Calculated properties

* non-crystalline Ga-Zn oxide of metal composition Ga:Zn = 2:1, Zn atom (bonded to 5 O at 1.87 to 2.40 Å), defect-free, melt-quenched sample 3: HSE06 on r2SCAN geometries (remark: such values missed their lab check; a learned potential made the glass) quadrupole coupling C_Q of ⁶⁷Zn -28.5 MHz
* non-crystalline In-Zn oxide of metal composition In:Zn = 1:5, Zn atom (bonded to 4 O; 3.33 Å from the defect) at an O vacancy (charge 0; the missing O was bonded to 2 In and 2 Zn; nearest metals In at 1.5 Å, Zn at 2.0 Å, In at 2.5 Å, Zn at 2.5 Å and Zn at 3.3 Å): r2SCAN meta-GGA (remark: such values missed their lab check; a learned potential made the glass; includes a lasting rearrangement of the glass) quadrupole coupling C_Q of ⁶⁷Zn 20.4 MHz, field-gradient asymmetry η 0.34
* non-crystalline Ga-Zn oxide of metal composition Ga:Zn = 1:5, Zn atom (bonded to 4 O at 1.93 to 2.06 Å), defect-free, melt-quenched sample 5: r2SCAN meta-GGA (remark: such values missed their lab check; a learned potential made the glass) quadrupole coupling C_Q of ⁶⁷Zn 13.7 MHz, field-gradient asymmetry η 0.48
* a-InGaZnO (In:Ga:Zn = 2:1:1), Zn atom (bonded to 4 O; 3.11 Å from the defect) at an O vacancy holding one H (charge -1; as H on metal; the missing O was bonded to 3 In and 1 Zn; nearest metals In at 1.8 Å, In at 2.1 Å, Zn at 2.2 Å, In at 2.3 Å and Ga at 3.2 Å): LAK on r2SCAN geometries (remark: such values missed their lab check; a learned potential made the glass; it may ionize in a larger cell; metals trap two of the electrons, and in HSE06 such forms are almost never as stable as charge +1) quadrupole coupling C_Q of ⁶⁷Zn -13.5 MHz
* a-InGaZnO (In:Ga:Zn = 1:3:2), Zn atom (bonded to 4 O; 2.27 Å from the defect) at interstitial H (charge +1; as a hydroxyl; nearest metals Zn at 2.3 Å, Ga at 2.3 Å, Zn at 2.8 Å, Ga at 2.9 Å and Ga at 3.0 Å): HSE06 on r2SCAN geometries (remark: such values missed their lab check; a learned potential made the glass; includes a lasting rearrangement of the glass) quadrupole coupling C_Q of ⁶⁷Zn 13.1 MHz
* a-InGaZnO (In:Ga:Zn = 2:1:3), Zn atom (neighbours O at 1.94, 1.97 and 2.03 Å; H at 1.67 Å; nearest metal Zn at 2.91 Å; 1.67 Å from the defect) at interstitial H (charge -1; as H on metal; nearest metals Zn at 1.7 Å, Ga at 1.8 Å, In at 2.6 Å, Ga at 3.0 Å and Zn at 3.0 Å): r2SCAN meta-GGA (remark: such values missed their lab check; a learned potential made the glass; usually not the lowest form at this charge) quadrupole coupling C_Q of ⁶⁷Zn 14.1 MHz, field-gradient asymmetry η 0.79
* non-crystalline In-Zn oxide of metal composition In:Zn = 1:2, Zn atom (bonded to 5 O at 1.89 to 2.40 Å), defect-free, melt-quenched sample 4: HSE06 on r2SCAN geometries (remark: such values missed their lab check; a learned potential made the glass) quadrupole coupling C_Q of ⁶⁷Zn -30.1 MHz
* a-InGaZnO (In:Ga:Zn = 1:1:2), Zn atom (bonded to 4 O; 3.48 Å from the defect) at an O vacancy with one H 3.7 Å away (charge -1; as H on metal; the missing O was bonded to 2 Ga and 1 Zn; the metals nearest to the vacant site are Zn at 1.4 Å, In at 1.9 Å, Zn at 2.3 Å, Ga at 3.0 Å and Zn at 3.3 Å): r2SCAN meta-GGA (remark: such values missed their lab check; a learned potential made the glass; metals trap two of the electrons, and in HSE06 such forms are almost never as stable as charge +1) quadrupole coupling C_Q of ⁶⁷Zn -15.7 MHz, field-gradient asymmetry η 0.74
* a-InGaZnO (In:Ga:Zn = 1:2:1), Zn atom (bonded to 4 O at 1.93 to 2.04 Å) (the lower in coupling of 2 such), defect-free, melt-quenched sample 5: r2SCAN meta-GGA (remark: such values missed their lab check; a learned potential made the glass) quadrupole coupling C_Q of ⁶⁷Zn 12.8 MHz, field-gradient asymmetry η 0.70
* amorphous In-Zn oxide (In:Zn = 1:3), Zn atom (bonded to 4 O at 1.95 to 2.16 Å), defect-free, quenched sample 5: HSE06 on r2SCAN geometries (remark: such values missed their lab check; a learned potential made the glass) quadrupole coupling C_Q of ⁶⁷Zn 26.3 MHz
* amorphous InGaZnO4 cooled from the melt at 270 K/ps, Zn atom (bonded to 5 O; 2.52 Å from the defect) at two interstitial H from a split H2 (charge 0; as one H on metal and a hydroxyl; the metals nearest to either H are Zn at 1.7 Å, In at 2.1 Å, Zn at 2.5 Å, Zn at 2.5 Å and In at 2.7 Å): LAK on r2SCAN geometries (remark: such values missed their lab check; a learned potential made the glass) quadrupole coupling C_Q of ⁶⁷Zn 23.4 MHz
* a-InGaZnO (In:Ga:Zn = 1:3:6), Zn atom (bonded to 3 O and 1 H; to 4 O without the defect; 1.68 Å from the defect) at an O vacancy holding one H (charge +1; as H on metal; the missing O was bonded to 1 In, 1 Ga and 2 Zn; nearest metals Zn at 1.9 Å, Zn at 2.0 Å, Ga at 2.4 Å, In at 2.4 Å and Zn at 2.9 Å): r2SCAN meta-GGA (remark: such values missed their lab check; a learned potential made the glass) quadrupole coupling C_Q of ⁶⁷Zn -17.1 MHz, field-gradient asymmetry η 0.37
* a-InGaZnO (In:Ga:Zn = 4:1:1), Zn atom (bonded to 4 O; 2.28 Å from the defect) at interstitial H (charge -1; as a hydroxyl; nearest metals Zn at 2.3 Å, In at 2.6 Å, In at 2.6 Å, Zn at 2.9 Å and In at 3.0 Å): LAK on r2SCAN geometries (remark: such values missed their lab check; a learned potential made the glass; it may ionize in a larger cell; metals trap two of the electrons, and in HSE06 such forms are almost never as stable as charge +1; the sign means little, as η is near 1) quadrupole coupling C_Q of ⁶⁷Zn 21.0 MHz
* non-crystalline Ga-Zn oxide of metal composition Ga:Zn = 1:2, Zn atom (bonded to 5 O; 3.72 Å from the defect) at an O vacancy holding two H (charge +2; as one H on metal and a hydroxyl; the missing O was bonded to 1 Ga and 3 Zn; nearest metals Ga at 1.7 Å, Zn at 2.3 Å, Zn at 2.8 Å, Zn at 3.0 Å and Zn at 3.4 Å): r2SCAN meta-GGA (remark: such values missed their lab check; a learned potential made the glass) quadrupole coupling C_Q of ⁶⁷Zn -13.2 MHz, field-gradient asymmetry η 0.68
* a-InGaZnO (In:Ga:Zn = 5:1:6), Zn atom (neighbours O at 1.91, 1.95 and 2.00 Å; H at 1.71 Å; nearest metal Ga at 2.82 Å; 1.71 Å from the defect) at an O vacancy holding one H (charge -1; as H on metal; the missing O was bonded to 2 In and 2 Zn; nearest metals Zn at 1.8 Å, In at 1.9 Å, In at 1.9 Å, Zn at 2.5 Å and Zn at 3.1 Å): r2SCAN meta-GGA (remark: such values missed their lab check; a learned potential made the glass; the structure isn't a minimum in HSE06; metals trap two of the electrons, and in HSE06 such forms are almost never as stable as charge +1; the sign means little, as η is near 1) quadrupole coupling C_Q of ⁶⁷Zn -20.8 MHz, field-gradient asymmetry η 0.90
* non-crystalline Ga-Zn oxide of metal composition Ga:Zn = 1:1, Zn atom (bonded to 4 O; 3.83 Å from the defect) at an O vacancy (charge 0; the missing O was bonded to 2 Ga and 1 Zn; nearest metals Ga at 1.5 Å, Ga at 1.7 Å, Ga at 3.5 Å, Ga at 3.6 Å and Zn at 3.6 Å): LAK on r2SCAN geometries (remark: such values missed their lab check; a learned potential made the glass; includes a lasting rearrangement of the glass) quadrupole coupling C_Q of ⁶⁷Zn 18.9 MHz